At the ωB97X-D3(BJ) level, gaseous GeH3(SiMe3) (name: (trimethylsilyl)germane) shows a zero-point energy of 3.677 eV. At the scalar-relativistic r2SCAN level, the Fe–Se pair (neutral atoms, isolated) (lowest electronic state found) shows a highest occupied orbital energy (0.6 Å apart) of -4.41 eV, a highest occupied orbital energy (0.7 Å apart) of -4.70 eV, a highest occupied orbital energy (0.8 Å apart) of -5.15 eV, a highest occupied orbital energy (0.9 Å apart) of -4.58 eV, a highest occupied orbital energy (1 Å apart) of -4.72 eV and a highest occupied orbital energy (1.1 Å apart) of -4.31 eV. According to r2SCAN+rVV10, a C atom (in C6H18N3Ti; bonded to 3 H and N; one of 6 alike) of reacted Ti(NMe2)4 (split into C6H18N3Ti (on O and Zn) and C2H6N (on Ga)) on bare a-InGaZnO4 surface (coverage 0.86 per nm²) (remark: one small patch, and a learned potential made the glass; other products may be lower) has a shortest bond length C-H of 1.09 Å, a longest bond length C-H of 1.10 Å, a bond length C-N of 1.48 Å and a height above the adsorbate-free surface's top heavy atom of 1.4 Å. At the r2SCAN+rVV10 level, polar o-ZrO2 with 6.25% of the cations replaced by Y and 1.56% of the O sites left vacant as compensation (clamped to the polar phase's (111) plane at 0% biaxial strain, in its own lowest orientation, one quasi-random Zr30Y2O63 cell) shows a mean Bader charge of Y of 2.24 e, a mean Bader charge of Zr of 2.69 e and a mean Bader charge of O of -1.35 e. According to scalar-relativistic LDA, an isolated pair of neutral Ar and Bi atoms (lowest electronic state found, head-on collision, by centre-of-mass energy) (remark: not checked against measurements) has a distance of closest approach (at 300 eV) of 0.888 Å, a distance of closest approach (at 1000 eV) of 0.636 Å and a distance of closest approach (at 3000 eV) of 0.4439 Å. According to HSE06, a Cl_{Si} center in diamond cubic Si (charge +2, spin 1/2, about C2v symmetry, nucleus: Si with 4 Si at 2.35 to 2.36 Å, 5.68 Å from the atom with the most spin, mean of 2 alike) (remark: the isotropic part lacks core polarization) has an isotropic ²⁹Si hyperfine coupling a of -12.0 MHz and an axial ²⁹Si hyperfine coupling b (A∥ = a + 2b) of -0.60 MHz. According to r2SCAN-D4//ωB97X-D3(BJ), the gas-phase ion-pair formation e⁻ + InMe(dmp) → InMe⁻ + dmp⁺ (rearranged) + e⁻ (dmp: 3-dimethylaminopropyl) (remark: not checked against measurements) has a thermochemical threshold energy at 0 K of 6.33 eV. According to ωB97M-V/SMD//B3LYP-D4, the aqueous oxidation of the Si-Ge bond of SiH2(OH)-Ge(SiH3)3 (a cluster model of SiGe) by H2O2 (3 further explicit waters, etchant at 1 mol/L, multistep oxidation) (remark: this method missed its lab check; the change with temperature is unreliable; ωB97M-V's barriers for Ge and SiGe are far above those from measured etch rates) has a Gibbs energy barrier at 80 °C (largest rise from the reactants or any minimum reached first) of 104.3 kJ/mol and a log10 of the Eyring rate per bond in s⁻¹ (80 °C, 1 mol/L of etchant) of -2.6. At the PBEsol level, polar orthorhombic (Pca21) ZrO2 with La on 6.25% of the cation sites and compensating vacancies on 1.56% of the O sites, with the dopants filling adjacent cation planes in turn, normal to the polar phase's b axis (stress-free, Zr30La2O63 cell, uniform polarization reversal with the polar and spacer layers swapping roles) (remark: the same calculation in r2SCAN+rVV10 missed its lab check; real films switch at far lower fields) shows an intrinsic coercive field from the path's steepest slope (forward) of 9.8 MV/cm and an intrinsic coercive field from the path's steepest slope (backward) of 7.6 MV/cm. At the HSE06 on r2SCAN geometries level, an In atom (bonded to 6 O; 3.55 Å from the defect) at an O vacancy holding two H (charge 0; as two H on metals; the missing O was bonded to 3 In and 1 Ga; nearest metals Ga at 1.9 Å, In at 2.3 Å, In at 2.6 Å, In at 2.6 Å and Ga at 3.3 Å) in amorphous phase of In-Ga-Zn-O with 2:1:2 cation stoichiometry (remark: such values missed their lab check, which had only other elements; a learned potential made the glass) shows a quadrupole coupling C_Q of ¹¹⁵In of -87 MHz. At the r2SCAN+rVV10 level, rs-BeO (stress-free, space group Fm-3m) (remark: not checked against measurements; the rock-salt cell is probably only metastable; the structure is a saddle, not a minimum) shows a share of O in the valence band edge of 0.97, a share of Be in the conduction band edge of 0.64 and a share of O in the conduction band edge of 0.36. According to PBE0-D3(BJ)//ωB97X-D3(BJ), the gas-phase electron-impact dissociative ionization SiFBr2I + e⁻ → Br⁺ + SiFBrI + 2e⁻ (remark: not checked against measurements) has a thermochemical threshold energy at 0 K of 15.53 eV. At the dielectric-dependent range-separated hybrid r2SCAN level, Te_S in free-standing monolayer 1T-HfS2 (remark: a charge is only barely stable) shows a most stable charge with Fermi level in mid gap of 0.00 e, a highest stable charge of 2 e and a lowest stable charge of 0.00 e. At the r2SCAN on r2SCAN+rVV10 geometries level, the reaction Hf-N + NH3 → Hf-NH2 + H-N of one molecule with one Hf-N bond in amorphous Hf2Si2O5N2 (at one 2 Å bond picked as typical, with the attacked Hf bonded to 5 O and 1 N, and the leaving N to 2 Si and 1 Hf at angles of 100° and 139° to the bond) (remark: not checked against measurements; a learned potential made the glass; other bonds change too; the search is unsure in glasses with a metal) shows an energy of the molecule beside the bond before it reacts (relative to the free gas and the empty glass) of 0.61 eV. At the transition-state theory on optB88-vdW//r2SCAN+rVV10 level, the reaction HfCp2Me2 → Hf(C5H5)2Me* + Me* (HfCp2Me2 = bis(cyclopentadienyl)dimethylhafnium) at a full inhibitor layer of butylphosphonic acid (bound by BuPO3H2 → PC4H10O3* + ½ H2; 5.4 per nm²) on bare W(110) surface (1.48 nm² cell, gas at 10 Pa) (remark: not checked against measurements; a surface atom is drawn up, over an unknown barrier; from a constrained structure, not a true saddle; its electronic state is in doubt; the final products' energy is unknown; the inhibitors move aside, over an unknown barrier; with estimated vibrations) shows a log10 of the net rate per site in s⁻¹, ignoring competing reactions (150 °C) of -132.6, a log10 of the net rate per site in s⁻¹, ignoring competing reactions (250 °C) of -108.0 and a log10 of the net rate per site in s⁻¹, ignoring competing reactions (350 °C) of -91.3. According to LAK on r2SCAN geometries, an H atom (neighbours Ga at 1.57 Å (which has 3 O), Zn at 2.10 Å (3 O); nearest O at 2.36 and 2.58 Å) at an O vacancy holding two H (charge 0; as two H on metals; the missing O was bonded to 1 In, 1 Ga and 2 Zn; nearest metals In at 1.9 Å, Zn at 2.4 Å, Zn at 2.4 Å, Ga at 2.7 Å and Zn at 3.4 Å) in amorphous phase of In-Ga-Zn-O with 1:1:2 cation stoichiometry (remark: such values missed their lab check, which had only other elements; a learned potential made the glass; includes a lasting rearrangement of the glass) has a quadrupole coupling C_Q of ²H of 0.070 MHz and a field-gradient asymmetry η of 0.15. At the r2SCAN+rVV10//rev-vdW-DF2 level, CHC(ads) on Mo(321) (1.11 nm² cell) shows a mean formation energy per adsorbate (9.0 per nm², against CH4(g) and H2(g)) of 2.12 eV and a mean formation energy per adsorbate (10.8 per nm², against CH4(g) and H2(g)) of 2.55 eV. At the r2SCAN + transition-state theory with r2SCAN vibrations level, Pd2Al3 intermetallic (P-3m1, No. 164) (0.2 at.% excess Al) (remark: this method missed its lab check on diffusion in compounds; a lower path may exist) shows a Arrhenius activation energy at 300 °C of the net-transport (not tracer) diffusivity of Al (along c) of 0.96 eV, a log10 of the net-transport (not tracer) diffusivity of Al in cm²/s at 100 °C (along c) of -15.3, a log10 of the net-transport (not tracer) diffusivity of Al in cm²/s at 300 °C (along c) of -10.8, a log10 of the net-transport (not tracer) diffusivity of Al in cm²/s at 400 °C (along c) of -9.5, a prefactor of the net-transport (not tracer) diffusivity of Al (along c) of 0.005 cm²/s and an activation volume of the net-transport (not tracer) diffusivity of Al (along c) of -0.58 atomic volumes. According to transition-state theory on rev-vdW-DF2//r2SCAN+rVV10, bis(2,4-dimethylpentadienyl)ruthenium adsorbed on a full inhibitor layer of bis(dimethylamino)dimethylsilane (bound by SiMe2(NMe2)2 + H* → SiC4H12N* + C2H7N; 2.1 per nm²) on a-SiO2 (4.1 OH/nm²) (1.45 nm² cell, gas at 10 Pa) (remark: not checked against measurements; one patch of a glass that a learned potential made; the slab has a lower form; with estimated vibrations) has a log10 of the equilibrium fractional coverage by the intact molecule, ignoring reactions (250 °C) of -8.0. At the RPBE//r2SCAN+rVV10 level, the reaction N-H* + Hf(NMe2)4 → N-Hf(NMe2)3* + HNMe2 (first ligand exchange) on β-Si3N4(0001) terminated with 6.0 NH2 and 6.0 NH groups per nm² (1.50 nm² cell) (remark: not checked against measurements) shows an adsorption energy before reaction (negative if bound) of 0.59 eV, a reaction energy (from the separated reactants to the separated products) of 0.68 eV, a reaction energy (from the separated reactants to the adsorbed products, before desorption) of 1.56 eV and a desorption energy of the gaseous product of -0.88 eV. According to transition-state theory on r2SCAN+rVV10, an isolated Kr atom on a free-standing pristine graphene sheet (remark: not checked against measurements; bonds of the sheet break open; rough, by a factor of ten or more; no tunnelling) has a log10 of the rate of crossing the barrier through the sheet in s⁻¹ (per opening, from the gas at 1 bar, 25 °C) of -323.7, a log10 of the prefactor for crossing the barrier through the sheet in s⁻¹ (per opening, from the gas at 1 bar, 25 °C) of 5.1, a log10 of the rate of crossing the barrier through the sheet in s⁻¹ (per opening, from the gas at 1 bar, 400 °C) of -140.3 and a log10 of the prefactor for crossing the barrier through the sheet in s⁻¹ (per opening, from the gas at 1 bar, 400 °C) of 5.3. According to transition-state theory on rev-vdW-DF2//r2SCAN+rVV10, the reaction MoOF4 → MoOF3* + F* at a full inhibitor layer of butanethiol (bound by BuSH → C4H9S* + ½ H2; 5.6 per nm²), less one molecule per cell, on bare TiN(100) slab (1.78 nm² cell, gas at 10 Pa) (remark: not checked against measurements; from a constrained structure, not a true saddle; the adsorbed precursor is ionized, so this holds only at about one per cell; the inhibitors move aside, over an unknown barrier; the reference layer relaxed to a lower form; the top may be a constrained point on the way into the layer; with estimated vibrations) has a Arrhenius activation energy of the reaction from the adsorbed state (400 °C) of 0.14 eV, a log10 of the rate constant of the reaction from the adsorbed state in s⁻¹ (400 °C) of 11.1 and a log10 of the forward rate per site in s⁻¹, ignoring the reverse reaction (400 °C) of 3.1. According to optB88-vdW//rev-vdW-DF2, the reaction SiN(CH3)2* → N(CH3)2* + Si* on Si-terminated ZrSi2(021) (axes c < a < b) (remark: not checked against measurements) has a reaction energy (each species adsorbed separately) of -0.42 eV. According to ωB97M-V/SMD//B3LYP-D4, the second intermediate in the aqueous cleavage of the Si-O bond of Si(OH)2F-OH by HF2⁻ (3 further explicit waters, etchant at 1 mol/L, associative path; at this point: adduct) has a Si-O Wiberg bond order (bond to the leaving group) of 0.41, an intrinsic atomic orbital charge on the central Si of 1.97 e and an intrinsic atomic orbital charge on the leaving O of -0.73 e.